Calculated properties

With scalar-relativistic MP2, we obtain for an isolated pair of neutral Ca and In atoms (lowest electronic state found, spin-unrestricted) (remark: unlike r2SCAN's) an excess of α over β electrons at an interatomic distance of 0.5 Å of 1, an excess of α over β electrons at an interatomic distance of 1 Å of 1, an excess of α over β electrons at an interatomic distance of 1.1 Å of 1, an excess of α over β electrons at an interatomic distance of 1.2 Å of 1 and an excess of α over β electrons at an interatomic distance of 1.4 Å of 3. Calculations on an isolated pair of neutral He and Kr atoms (lowest electronic state found, spin-unrestricted) with scalar-relativistic r2SCAN yield an excess of α over β electrons at an interatomic distance of 1 Å of 0.00, an excess of α over β electrons at an interatomic distance of 1.1 Å of 0.00, an excess of α over β electrons at an interatomic distance of 1.2 Å of 0.00, an excess of α over β electrons at an interatomic distance of 1.3 Å of 0.00, an excess of α over β electrons at an interatomic distance of 1.4 Å of 0.00 and an excess of α over β electrons at an interatomic distance of 1.5 Å of 0.00. Calculations on the rubidium–niobium neutral-atom pair in isolation (spin-polarized (unrestricted), lowest state found) with scalar-relativistic r2SCAN yield an excess of α over β electrons at an interatomic distance of 2.2 Å of 6, an excess of α over β electrons at an interatomic distance of 2.4 Å of 6, an excess of α over β electrons at an interatomic distance of 2.6 Å of 6 and an excess of α over β electrons at an interatomic distance of 2.8 Å of 6. Calculations on an isolated pair of neutral Co and Tc atoms (lowest electronic state found, spin-unrestricted) with scalar-relativistic CCSD(T) (remark: less sure, as one determinant describes the pair poorly; unlike r2SCAN's) yield an excess of α over β electrons at an interatomic distance of 1.5 Å of 0.00.